DFT results

With DFT (r2SCAN), we obtain for interstitial chlorine (Clᵢ) in MoSi₂ (No. 139) (alternative low-energy site, Cl kicks out a host Si atom and occupies its site, coordinated by 5 Mo and 5 Si, 0.22 Å from the nearest ideal Si position, with host Si displaced off-lattice) a shortest Cl-Mo distance of 2.42 Å and a shortest Cl-Si distance of 2.62 Å.